An In atom (neighbours O at 2.11, 2.12, 2.12, 2.14 and 2.29 Å; nearest metal Zn at 2.93 Å) in InGaZnO4 (amorphous, low density, 5.24 g/cm³) (defect-free, melt-quenched sample 1) was studied in LAK ΔSCF on r2SCAN geometries (remark: not checked against measurements; a learned potential made the glass), where its In 3d XPS binding energy shift vs. the mean over In atoms in the defect-free film equals -0.03 eV.